Calculated properties

Compound, Symmetry, System, Method, Remark, Result
short-circuited metal-ferroelectric-metal capacitor of P4mm PbTiO3(001) with SrO-terminated SrRuO3(001) as the metal, -, "17 cation planes thick, ending in TiO2, cubic perovskite SrRuO3 strained to fit the film, abrupt single-domain model, with Sn in place of all the outermost cations at its top interface", PBEsol on r²SCAN+rVV10 geometries, "not checked against measurements; sensitive to spin; a band edge is near the Fermi level in r2SCAN+rVV10, so carriers may spill into the film; carriers spilled into the film in r2SCAN+rVV10, so barriers and fields reflect a pinned band edge, not the interface", difference between the polarities in the two interfaces' mean electron barrier (polarized up minus down) 0.04 eV
gas-phase dissociative ionization e⁻ + MgCl(NEt2) → MgCl⁺ + NEt2 + 2 e⁻, -, -, PBE0-D3(BJ)//ωB97X-D3(BJ), not checked against measurements, thermochemical threshold energy at 0 K 10.65 eV
indium gallium zinc oxide (InGaZnO4), No. 10, "W(In)-Va(In), Ga and Zn ordered in rows, charge +2, spin 1, on the In site with 6 O at a mean 2.19 Å and the In site with 6 O at a mean 2.19 Å, about C2 symmetry, nucleus: In with 6 O at 2.11 to 2.22 Å, 2.22 Å from the atom with the most spin, mean of 2 alike", HSE06, the isotropic part lacks core polarization, principal ¹¹⁵In hyperfine value (smallest in size) -39.7 MHz; principal ¹¹⁵In hyperfine value (middle in size) -40.7 MHz; principal ¹¹⁵In hyperfine value (largest in size) -43.5 MHz
reaction Ru(C6H6)(chd)* → Ru(C6H6)* + chd* on Ru(0001) precovered with 5.0 O per nm², -, "1.59 nm² cell, chd: 1,3-cyclohexadiene", r²SCAN+rVV10//rev-vdW-DF2, "the same calculation in rev-vdW-DF2 missed its lab check on clean surfaces' barriers; the path may rise further; any barrier to entering the layer is left out; only an estimate, as no saddle converged", energy of the transition state relative to the gas-phase reactant -0.77 eV
Ta-terminated rock-salt TaN(111) / bcc W(110) junction, -, "stack given from the bottom upwards, 5:6 matched surface cells, coherency strain up to 1%, azimuthal misorientation 19° between successive crystals' close-packed rows", PBEsol + SOC + Landauer transport, the same calculation in r2SCAN missed its lab check on sharp joins of pure metals; an idealized interface, specific resistance 1.90 fΩ m²; mean electron reflection probability (incident from the lower TaN) 77.9 %; mean electron reflection probability (incident from the upper W) 54.0 %; Landauer conductance per area 0.3479 ×10¹⁵ S/m²
Ir(111) surface with a 1/4 ML (2×2) oxygen overlayer in fcc hollow sites, -, "N atom (bonded to 2 C and Zr; N-C 1.45 Å, N-Zr 2.11 Å) of intact adsorbed ZrCp(NMe2)3, 0.98 nm⁻² coverage", PBEsol ΔSCF on r²SCAN+rVV10 geometries, "not checked against measurements; the hole is probably overscreened in this small cell; a charge-transfer final state, so the main line may lie higher", "core-level N 1s binding-energy shift (relative to N bonded to 2 C and Zr in gaseous ZrCp(NMe2)3, after adding the adsorbate-free surface's work function) 0.43 eV"
cobalt silicide (CoSi2), No. 225, "fluorite-type structure, in uniaxial strain normal to (100), lateral lattice held", RPBE, -, true tensile stress (at 18% tensile strain) 22.7 GPa; true tensile stress (at 21% tensile strain) 24.6 GPa; true tensile stress (at 24% tensile strain) 26.0 GPa
"one Rh atom on suspended single-layer h-BN with a 21.8° tilt GB made of 5-7 rings, B-B bonded", -, "adatom arriving from the upper side, at its relaxed position", r²SCAN+rVV10, this method missed its lab check, height above the sheet's mid-plane 2.04 Å
zinc-blende gallium phosphide, -, "Tc replacing Ga, net spin 1 μB at charge +1 and 0 μB at charge 0", HISS, "such barriers missed their lab check, and real ones can be far lower", classical capture barrier from the configuration-coordinate curves (hole capture at charge 0) 0.17 eV; Marcus capture barrier (hole capture at charge 0) 0.15 eV
monoclinic HfO2, No. 14, Ce(Hf), HSE06, not checked against measurements, emission width at 300 K (hole capture at charge -1) 0.69 eV
"Ni–Bi pair (neutral atoms, isolated)", -, "head-on approach along the lowest potential curve found, at the stated c.m. energy", scalar-relativistic Hartree-Fock, "not checked against measurements; lacks spin-orbit coupling, which matters here", distance of closest approach (at 3 eV) 2.079 Å; distance of closest approach (at 10 eV) 1.733 Å; distance of closest approach (at 30 eV) 1.455 Å; distance of closest approach (at 100 eV) 1.160 Å; distance of closest approach (at 300 eV) 0.912 Å
polar orthorhombic (Pca21) ZrO2 with Cr on 6.25% of the cation sites and compensating vacancies on 1.56% of the O sites, -, "stress-free, one quasi-random Zr30Cr2O63 cell", r²SCAN+rVV10, -, mean Born effective charge of Cr 3.43 e; mean Born effective charge of Zr 5.36 e; mean Born effective charge of O -2.66 e